* (111)-oriented Co₈N surface in Fm3̄m, No. 225, d_slab = 8.2 Å: PBEsol mean distance to the nearest neighbour 1.969 Å, distance between the film's outermost nuclei 6.114 Å, shortest distance between two atoms 1.817 Å
* K2HgTe2 in C2/m, (110) surface, 14.6 Å film: PBEsol+D3 calculated band gap 1.63 eV
* Cs2NaTiCl6 in Fm-3m: PBEsol volume 27.3 Å³ per atom
* HfTiSe3Te in P3m1, Bi substituting for Te, 1 in 4: rVV10 substitution energy 1.22 eV
* anti-CdI2-type dititanium oxide in P3̄m1, No. 164: r²SCAN+rVV10 density of states within about 0.4 eV of the Fermi level 0.362 states/eV per atom
* (100)-oriented Co₂Ge₂Zr surface in I4/mmm, No. 139, d_slab = 7.5 Å: r2SCAN mean distance to the nearest neighbour 2.382 Å, distance between the film's outermost nuclei 6.137 Å, shortest distance between two atoms 2.246 Å
* (101̄1)-oriented Al₄Pt₂Rh surface in R3̄m, No. 166, d_slab = 10.8 Å: PBEsol density of states within about 0.2 eV of the Fermi level 0.193 states/eV per atom
* (112̄0)-oriented Cl₆Mn₂Pb surface in P3̄1m, No. 162, d_slab = 9.7 Å: HISS electron affinity 3.18 eV
* HgZn2SSe2 in Pm, Al substituting for Zn (site 2 of 4), 1 in 8: HSE06 (remark: doubtful: it includes the strain energy of another functional's geometry) substitution energy 0.73 eV
* (010)-oriented AcLaS₄ surface in Cm, No. 8, d_slab = 10.3 Å: HSE06 electron affinity 2.40 eV
* Bi₂Li₄Sr in C2/m, No. 12: PBEsol volume 24.0 Å³ per atom
* (110)-oriented Ag₂Cu₇ surface in Immm, No. 71, d_slab = 6.3 Å: r2SCAN mean distance to the nearest neighbour 2.495 Å, distance between the film's outermost nuclei 4.363 Å, shortest distance between two atoms 2.425 Å
* Al₃AsGaP₃ in Amm2, No. 38, neutral gallium-on-arsenic antisite defect, relative to the pure elements, supercell of 32 atoms: LDA (remark: doubtful: it includes the strain energy of another functional's geometry) formation energy 2.70 eV
* PPt₃Sr in C2/m, No. 12, neutral strontium-site vacancy, supercell of 30 atoms: PBEsol density of states within about 0.4 eV of the Fermi level 0.400 states/eV per atom
* AuCo₄Cu₅Hf₆ in Amm2, No. 38: r²SCAN+rVV10 density of states within about 0.4 eV of the Fermi level 0.678 states/eV per atom
* (110)-oriented HfSi₄Ti surface in Pmma, No. 51, d_slab = 7.6 Å: LDA density of states within about 0.2 eV of the Fermi level 0.421 states/eV per atom
* CuPdTe₄ in P2/m, No. 10, neutral hydrogen interstitial, supercell of 24 atoms: TASK density of states within about 0.4 eV of the Fermi level 0.464 states/eV per atom
* Pb3CdSeTe3 in Pmmm, neutral Pb-on-Te antisite (site 1 of 2), 32-atom cell: B1WC largest spin moment on one atom 0.313 μB
* K2HgGeI6 in R3, Cl substituting for I (next to 1 Ge), 1 in 24: BEEF-vdW calculated widest gap near the Fermi level 2.089 eV, calculated gap between filled and empty levels 2.089 eV
* (112̄0)-oriented CaSn₂SrZn₂ surface in P3m1, No. 156, d_slab = 4.7 Å: vdW-DF2 (remark: doubtful: it includes the strain energy of another functional's geometry) surface energy 0.73 J/m²
* MoCu3Te4 in P-43m, neutral Te vacancy, 32-atom cell, from the pure elements: r2SCAN formation energy 2.99 eV
* Ti4N in Pm-3m: r2SCAN Poisson's ratio (Hill average) 0.274, longitudinal speed of sound in a polycrystal 7.756 km/s, transverse speed of sound in a polycrystal 4.330 km/s, elastic Debye temperature 590.2 K
* PtTe₂ (platinum ditelluride) in P3̄m1, No. 164, tin replacing tellurium, 5.56% Sn doping: PBEsol density of states within about 0.4 eV of the Fermi level 0.352 states/eV per atom
* Hf2VS3Se3 in P1, neutral Hf vacancy (next to 3 S and 3 Se), 36-atom cell, from the pure elements: r²SCAN+D3(BJ) (remark: doubtful: it includes the strain energy of another functional's geometry) formation energy 7.20 eV